Computed values

Compound & System & Method & Remark & Result \\
\hline
WF₆ on an initially clean, non-crystalline HfO₂ surface & coverage 0.84 × 10¹⁴ cm⁻², molecular state & r2SCAN+rVV10 & one small patch, and a learned potential made the glass; at best metastable, as a reacted form is lower in r2SCAN+rVV10; a bond of the surface opens & distortion energy of the surface on adsorption 5.25 eV; adsorbate preparation energy 5.22 eV; interaction energy of the deformed adsorbate and surface -13.27 eV; nonlocal correlation contribution to the adsorption energy (dispersion) -0.45 eV \\
NH₂ adsorbed on bare Ge(111), with adatoms and rest atoms (2×2) & coverage 0.60 × 10¹⁴ cm⁻², molecular state & r2SCAN+rVV10 & the gap nearly closes, so it's sensitive to the cell and method; at best metastable, as a reacted form is lower in r2SCAN+rVV10 & distortion energy of the surface on adsorption 0.60 eV; adsorbate preparation energy 0.02 eV; interaction energy of the deformed adsorbate and surface -3.29 eV; nonlocal correlation contribution to the adsorption energy (dispersion) -0.09 eV; change in zero-point vibrational energy on adsorption 0.17 eV; highest adsorbate harmonic frequency 3564 cm-1 \\
HN(SiMe3)2 on a bare Cu(100) slab & coverage 0.99 × 10¹⁴ cm⁻², molecular state & r2SCAN+rVV10 & - & distortion energy of the surface on adsorption 0.00 eV; adsorbate preparation energy 0.05 eV; interaction energy of the deformed adsorbate and surface -0.88 eV; nonlocal correlation contribution to the adsorption energy (dispersion) -0.60 eV \\
MeOH adsorbed on bare amorphous Al2O3 & coverage 0.90 per nm², intact & r2SCAN+rVV10 & one small patch, and a learned potential made the glass; at best metastable, as a reacted form is lower in r2SCAN+rVV10 & distortion energy of the surface on adsorption 0.39 eV; adsorbate preparation energy 0.05 eV; interaction energy of the deformed adsorbate and surface -1.95 eV; nonlocal correlation contribution to the adsorption energy (dispersion) -0.19 eV; change in zero-point vibrational energy on adsorption 0.08 eV; highest adsorbate harmonic frequency 3680 cm-1 \\
Si₂H₆ adsorbed on fluorinated bixbyite Y₂O₃(111) with 3.1 bridging F per nm² & coverage 0.52 × 10¹⁴ cm⁻², molecular state & r2SCAN+rVV10 & - & distortion energy of the surface on adsorption 0.37 eV; adsorbate preparation energy 1.18 eV; interaction energy of the deformed adsorbate and surface -2.32 eV; nonlocal correlation contribution to the adsorption energy (dispersion) -0.33 eV \\
ClF3 adsorbed on hydroxylated wurtzite ZnO(0001), with 5.6 bridging OH per nm² & coverage 0.92 per nm², intact & r2SCAN+rVV10 & partly dissociated, with a bond stretched by over 18%; the slab has an unscreened polarization field; at best metastable, as a reacted form is lower in r2SCAN+rVV10; a bond of the surface opens & distortion energy of the surface on adsorption 1.48 eV; adsorbate preparation energy 1.33 eV; interaction energy of the deformed adsorbate and surface -4.86 eV; nonlocal correlation contribution to the adsorption energy (dispersion) -0.23 eV; change in zero-point vibrational energy on adsorption 0.01 eV; highest adsorbate harmonic frequency 613 cm-1 \\
W(NtBu)2(NMe2)2 adsorbed on bare Pt(111) & coverage 0.60 × 10¹⁴ cm⁻², molecular state & r2SCAN+rVV10 & - & distortion energy of the surface on adsorption 0.59 eV; adsorbate preparation energy 3.37 eV; interaction energy of the deformed adsorbate and surface -7.95 eV; nonlocal correlation contribution to the adsorption energy (dispersion) -1.67 eV \\
MoO₂Cl₂ on InP(100) (2×2) with P dimers each bearing a single H & coverage 0.72 × 10¹⁴ cm⁻², molecular state & r2SCAN+rVV10 & - & distortion energy of the surface on adsorption 0.23 eV; adsorbate preparation energy 1.00 eV; interaction energy of the deformed adsorbate and surface -2.35 eV; nonlocal correlation contribution to the adsorption energy (dispersion) -0.35 eV; change in zero-point vibrational energy on adsorption 0.00 eV; highest adsorbate harmonic frequency 1000 cm-1 \\